Hf2Ti2CN3 (Cm), +1.6% biaxial strain in the (001) plane; r2SCAN meta-GGA; lattice constant a: 10.48 Å; lattice constant b: 3.179 Å; lattice constant c: 5.381 Å; density: 9.543 g/cm³; mean distance to the nearest neighbour: 2.185 Å; shortest distance from N to its first shell of neighbours: 2.180 Å
Ta$_{2}$O$_{5}$ (Cmmm, no. 65), (001) biaxial strain, ε = +2.25%; DFT (PBE); lattice constant a: 3.958 Å; lattice constant b: 13.44 Å; lattice constant c: 3.882 Å; density: 7.105 g/cm³; mean distance to the nearest neighbour: 1.974 Å; shortest distance from O to its first shell of neighbours: 1.941 Å [measured: unstrained Ta2O5 (phase not stated): density = 8.2 g/cm³ (printed as specific gravity)]
TiAgCs$_{2}$F$_{6}$ (Fm$\bar{3}$m, no. 225), under 3 GPa pressure; DFT (PBEsol); lattice constant a: 8.687 Å; density: 5.426 g/cm³; mean distance to the nearest neighbour: 2.229 Å; mean distance from the Ag site to its 6 nearest neighbours: 2.379 Å
ZnLiCsF$_{4}$ (P4/mmm, no. 123); DFT (PBE); lattice constant a: 4.108 Å; lattice constant c: 7.117 Å; density: 3.888 g/cm³; mean distance to the nearest neighbour: 2.202 Å